- an As vacancy with added Cl near the interface of Al2O3 on As-terminated In0.5Ga0.5As(001), 1.1 Å into the In0.5Ga0.5As from interface 1, the upper As-terminated (001) face of In0.5Ga0.5As against Al2O3: r2SCAN (remark: one site in one model; not checked against measurements) passivation reaction energy (negative if exothermic) exchanging atoms with Cl2 molecules (Fermi level at mid-gap of In0.5Ga0.5As) -2.77 eV, passivation reaction energy (negative if exothermic) from HCl, releasing 1/2 H2 (Fermi level at mid-gap of In0.5Ga0.5As) -1.80 eV
- an S vacancy with added Cl near the interface of amorphous SiO2 on monolayer MoS2, 1.5 Å into the monolayer MoS2 from interface 1: HISS (remark: one site in one model; not checked against measurements) passivation reaction energy (negative if exothermic) exchanging atoms with Cl2 molecules (Fermi level at mid-gap of monolayer MoS2) -2.23 eV, passivation reaction energy (negative if exothermic) from HCl, releasing 1/2 H2 (Fermi level at mid-gap of monolayer MoS2) -1.21 eV